Computed values

DFT-r2SCAN gives HfInCuS3 [P2_1/m, #11] a me* (DOS) of 2.2 m0, a conduction band effective density of states Nc at 300 K of 8e+19 per cm³, a spacing of the two lowest CBs of 0.30 eV, an effective mass of a hole (m*h) of 1.6 m0, a mdh* of 3.6 m0 and an effective density of states for holes at T = 300 K of 1.7e+20 per cm³.
DFT-r2SCAN gives ZnYLiP2 [P3m1, #156] a me* (DOS) of 1.5 m0, a conduction band effective density of states Nc at 300 K of 4.8e+19 per cm³, a spacing of the two lowest CBs of 1.63 eV, an effective mass of a hole (m*h) of 0.32 m0, a mdh* of 0.61 m0 and an effective density of states for holes at T = 300 K of 1.2e+19 per cm³.
DFT-r2SCAN gives margarite-2M1 (CaAl4Si2O12H2) a me* (DOS) of 0.44 m0, a conduction band effective density of states Nc at 300 K of 7.4e+18 per cm³, a spacing of the two lowest CBs of 0.34 eV, an effective mass of a hole (m*h) of 17 m0, a mdh* of 15 m0 and an effective density of states for holes at T = 300 K of 1.5e+21 per cm³.
DFT-r2SCAN predicts that thallium dihydrogen arsenate (TlH2AsO4) [I-42d, #122] has a me* (DOS) of 5.2 m0, a conduction band effective density of states Nc at 300 K of 3e+20 per cm³, a spacing of the two lowest CBs of 0.45 eV, an effective mass of a hole (m*h) of 3.6 m0, a mdh* of 3.2 m0 and an effective density of states for holes at T = 300 K of 1.4e+20 per cm³.
r2SCAN+rVV10 gives C6H5AlO6P2 [P2_1/c, #14] a me* (DOS) of 5.2 m0, a conduction band effective density of states Nc at 300 K of 3e+20 per cm³, a spacing of the two lowest CBs of 0.00 eV, an effective mass of a hole (m*h) of 8.2 m0, a mdh* of 15 m0 and an effective density of states for holes at T = 300 K of 1.4e+21 per cm³.
r2SCAN+U predicts that FeCoNiF6 [P4_2nm, #102] has a me* (DOS) of 41 m0, a conduction band effective density of states Nc at 300 K of 6.7e+21 per cm³, an energy offset of the next same-spin conduction band of 0.20 eV, a mdh* of 26 m0, an effective density of states for holes at T = 300 K of 3.3e+21 per cm³ and an E(VB) − E(VB−1) in the spin channel of the valence-band maximum of 1.20 eV.
r2SCAN+rVV10 predicts that KHgC2N2I [Cmcm, #63] has a me* (DOS) of 1.9 m0, a conduction band effective density of states Nc at 300 K of 6.8e+19 per cm³, a spacing of the two lowest CBs of 0.63 eV, an effective mass of a hole (m*h) of 0.93 m0, a mdh* of 1.6 m0 and an effective density of states for holes at T = 300 K of 5e+19 per cm³.
DFT-r2SCAN predicts that NbURbO6 [Imma, #74] has a me* (DOS) of 21 m0, a conduction band effective density of states Nc at 300 K of 2.5e+21 per cm³, a spacing of the two lowest CBs of 0.00 eV, an effective mass of a hole (m*h) of 2.6 m0, a mdh* of 6.4 m0 and an effective density of states for holes at T = 300 K of 4.1e+20 per cm³.
DFT-r2SCAN gives TiZrSr2O6 [P4mm, #99] a me* (DOS) of 1.8 m0, a conduction band effective density of states Nc at 300 K of 6.3e+19 per cm³, a spacing of the two lowest CBs of 0.83 eV, an effective mass of a hole (m*h) of 1.8 m0, a mdh* of 3.6 m0 and an effective density of states for holes at T = 300 K of 1.7e+20 per cm³.
DFT-r2SCAN gives Sr2Ag2SeSF2 [P4mm] a me* (DOS) of 0.35 m0, a conduction band effective density of states Nc at 300 K of 5.2e+18 per cm³, a spacing of the two lowest CBs of 2.15 eV, an effective mass of a hole (m*h) of 1.1 m0, a mdh* of 3.8 m0 and an effective density of states for holes at T = 300 K of 1.8e+20 per cm³.
DFT-r2SCAN predicts that OsSr2KO5 [Immm, #71] has a me* (DOS) of 6.6 m0, a conduction band effective density of states Nc at 300 K of 4.3e+20 per cm³, an energy offset of the next same-spin conduction band of 0.03 eV, an effective mass of a hole (m*h) of 13 m0, a mdh* of 8.1 m0 and an effective density of states for holes at T = 300 K of 5.8e+20 per cm³.
DFT-r2SCAN predicts that Ir4RaS8 [C2/m, #12] has a me* (DOS) of 2.4 m0, a conduction band effective density of states Nc at 300 K of 9.1e+19 per cm³, a spacing of the two lowest CBs of 0.66 eV, an effective mass of a hole (m*h) of 2.9 m0, a mdh* of 3.8 m0 and an effective density of states for holes at T = 300 K of 1.9e+20 per cm³.
r2SCAN+U gives Sr6BiFeB6O18 [R-3, #148] a me* (DOS) of 17 m0, a conduction band effective density of states Nc at 300 K of 1.8e+21 per cm³, an energy offset of the next same-spin conduction band of 0.00 eV, an E_CBM(opposite spin) − E_CBM of 2.45 eV, an effective mass of a hole (m*h) of 4.9 m0 and a mdh* of 6.4 m0.
r2SCAN+rVV10 predicts that BaHgGa2Cl8 [R-3] has a me* (DOS) of 1.0 m0, a conduction band effective density of states Nc at 300 K of 2.5e+19 per cm³, a spacing of the two lowest CBs of 0.37 eV, an effective mass of a hole (m*h) of 9.3 m0, a mdh* of 15 m0 and an effective density of states for holes at T = 300 K of 1.5e+21 per cm³.
r2SCAN+rVV10 gives C10H16N2O9S3 [P-1] a me* (DOS) of 11 m0, a conduction band effective density of states Nc at 300 K of 8.8e+20 per cm³, a spacing of the two lowest CBs of 0.00 eV, a mdh* of 21 m0, an effective density of states for holes at T = 300 K of 2.5e+21 per cm³ and a splitting of the top two valence bands of 0.00 eV.
DFT-r2SCAN gives ZnPuF6·3H2O [C2/c, #15] a me* (DOS) of 21 m0, a conduction band effective density of states Nc at 300 K of 2.4e+21 per cm³, an energy offset of the next same-spin conduction band of 0.00 eV, an E_CBM(opposite spin) − E_CBM of 0.97 eV, an effective mass of a hole (m*h) of 23 m0 and a mdh* of 11 m0.
r2SCAN+rVV10 gives C19H9F6O3P [R-3c, #167] a me* (DOS) of 4.4 m0, a conduction band effective density of states Nc at 300 K of 2.3e+20 per cm³, a spacing of the two lowest CBs of 0.05 eV, an effective mass of a hole (m*h) of 3.1 m0, a mdh* of 6.0 m0 and an effective density of states for holes at T = 300 K of 3.6e+20 per cm³.
r2SCAN+rVV10 gives Ca4Bi2S [I4/mmm] a me* (DOS) of 0.44 m0, a conduction band effective density of states Nc at 300 K of 7.4e+18 per cm³, a spacing of the two lowest CBs of 0.03 eV, an effective mass of a hole (m*h) of 0.34 m0, a mdh* of 0.43 m0 and an effective density of states for holes at T = 300 K of 7e+18 per cm³.
DFT-r2SCAN gives K2PtTe3O12 [R-3m] a me* (DOS) of 0.57 m0, a conduction band effective density of states Nc at 300 K of 1.1e+19 per cm³, a spacing of the two lowest CBs of 1.16 eV, an effective mass of a hole (m*h) of 3.0 m0, a mdh* of 6.4 m0 and an effective density of states for holes at T = 300 K of 4e+20 per cm³.
r2SCAN+U gives VLiSi2O6 clinopyroxene [C2/c, #15] a me* (DOS) of 21 m0, a conduction band effective density of states Nc at 300 K of 2.4e+21 per cm³, an energy offset of the next same-spin conduction band of 1.21 eV, an effective mass of a hole (m*h) of 18 m0, a mdh* of 20 m0 and an effective density of states for holes at T = 300 K of 2.2e+21 per cm³.
r2SCAN+rVV10 gives UBa3TlS6 [R-3c, #167] a me* (DOS) of 9.4 m0, a conduction band effective density of states Nc at 300 K of 7.3e+20 per cm³, an energy offset of the next same-spin conduction band of 0.00 eV, an effective mass of a hole (m*h) of 3.0 m0, a mdh* of 4.7 m0 and an effective density of states for holes at T = 300 K of 2.5e+20 per cm³.
r2SCAN+U gives monoclinic Li2FeS2O8 a me* (DOS) of 32 m0, a conduction band effective density of states Nc at 300 K of 4.6e+21 per cm³, an energy offset of the next same-spin conduction band of 0.18 eV, a mdh* of 26 m0, an effective density of states for holes at T = 300 K of 3.4e+21 per cm³ and an E(VB) − E(VB−1) in the spin channel of the valence-band maximum of 1.35 eV.
DFT-r2SCAN gives TiLuO3Cl [C2/m, #12] a me* (DOS) of 8.6 m0, a conduction band effective density of states Nc at 300 K of 6.3e+20 per cm³, a spacing of the two lowest CBs of 0.29 eV, an effective mass of a hole (m*h) of 2.3 m0, a mdh* of 4.6 m0 and an effective density of states for holes at T = 300 K of 2.5e+20 per cm³.
DFT-r2SCAN predicts that aragonite-type lead(II) carbonate has a me* (DOS) of 0.65 m0, a conduction band effective density of states Nc at 300 K of 1.3e+19 per cm³, a spacing of the two lowest CBs of 0.74 eV, an effective mass of a hole (m*h) of 1.9 m0, a mdh* of 3.5 m0 and an effective density of states for holes at T = 300 K of 1.6e+20 per cm³.
r2SCAN+rVV10 gives RbSbTe2 [R-3m, #166] a me* (DOS) of 0.24 m0, a conduction band effective density of states Nc at 300 K of 3e+18 per cm³, a spacing of the two lowest CBs of 0.74 eV, an effective mass of a hole (m*h) of 0.95 m0, a mdh* of 8.1 m0 and an effective density of states for holes at T = 300 K of 5.7e+20 per cm³.
DFT-r2SCAN predicts that TaGaF6 [Fm-3m, #225] has a me* (DOS) of 14 m0, a conduction band effective density of states Nc at 300 K of 1.3e+21 per cm³, a spacing of the two lowest CBs of 0.00 eV, an effective mass of a hole (m*h) of 1.2 m0, a mdh* of 2.8 m0 and an effective density of states for holes at T = 300 K of 1.2e+20 per cm³.
r2SCAN+rVV10 predicts that Ba6Bi2SbAs [P21/c] has a me* (DOS) of 0.21 m0, a conduction band effective density of states Nc at 300 K of 2.4e+18 per cm³, a spacing of the two lowest CBs of 0.57 eV, an effective mass of a hole (m*h) of 3.3 m0, a mdh* of 6.5 m0 and an effective density of states for holes at T = 300 K of 4.2e+20 per cm³.
DFT-r2SCAN gives HfMgLi2S4 [I-4m2, #119] a me* (DOS) of 0.80 m0, a conduction band effective density of states Nc at 300 K of 1.8e+19 per cm³, a spacing of the two lowest CBs of 0.99 eV, an effective mass of a hole (m*h) of 0.89 m0, a mdh* of 2.2 m0 and an effective density of states for holes at T = 300 K of 8.1e+19 per cm³.
DFT-r2SCAN predicts that Mo4La3O16F [P-1, #2] has a me* (DOS) of 5.7 m0, a conduction band effective density of states Nc at 300 K of 3.4e+20 per cm³, a spacing of the two lowest CBs of 0.03 eV, an effective mass of a hole (m*h) of 12 m0, a mdh* of 8.9 m0 and an effective density of states for holes at T = 300 K of 6.6e+20 per cm³.
r2SCAN+rVV10 gives C9H9ClCuN5 [P-1, #2] a me* (DOS) of 3.0 m0, a conduction band effective density of states Nc at 300 K of 1.3e+20 per cm³, a spacing of the two lowest CBs of 0.32 eV, an effective mass of a hole (m*h) of 19 m0, a mdh* of 14 m0 and an effective density of states for holes at T = 300 K of 1.3e+21 per cm³.
r2SCAN+U predicts that CrGa2BiO6 [C2/c, #15] has a me* (DOS) of 4.1 m0, a conduction band effective density of states Nc at 300 K of 2.1e+20 per cm³, an energy offset of the next same-spin conduction band of 0.51 eV, an effective mass of a hole (m*h) of 6.9 m0, a mdh* of 11 m0 and an effective density of states for holes at T = 300 K of 8.5e+20 per cm³.
DFT-r2SCAN predicts that joegoldsteinite (manganese thiochromite) has a me* (DOS) of 1.4 m0, a conduction band effective density of states Nc at 300 K of 4.1e+19 per cm³, an energy offset of the next same-spin conduction band of 0.04 eV, an E_CBM(opposite spin) − E_CBM of 0.18 eV, an effective mass of a hole (m*h) of 3.3 m0 and a mdh* of 11 m0.